When W2HoLiO8 (P2/c, No. 13) is calculated with DFT (r2SCAN), the formation energy is -2.8 eV/atom.